DFT results

| Formula | Symmetry | Case | Theory | Static SCPH frequency of the lowest zone-center optical mode at 300 K using an MLIP [cm⁻¹] |
|---|---|---|---|---|
| tetragonal GaAcGe | I4_1md | temperature: 300 | PET-OMat, anharmonic (SCPH), static frequency at 300 K, on a structure that the potential relaxed and DFT didn't | 23 |